Within DFT-PBEsol, gold indium gallium oxide (Au3In2GaO6) in No. 12 is found to have a formation energy of -1.06 eV per atom.
Ge7Si3 in No. 160 was studied in optB86b-vdW, where its formation energy equals 0.03 eV per atom.
Within DFT (LDA), hafnium iridium bismuth antimonide (Hf2Ir2BiSb) in No. 115 is found to have a formation energy of -0.78 eV per atom.
vanadium molybdenum niobium sulfide (VMoNbS6) in No. 8 was studied in rVV10, where its formation energy equals -1.04 eV per atom.